Computed values

In experiments on unstrained BeTe (F-43m), the smallest direct gap is 4.1 eV (298 K).
Task: estimate the DD-RSH-CAM result for B3 BeTe (+1% strain along [001], no Poisson relaxation).
Answer: computed min. direct gap 4.638 eV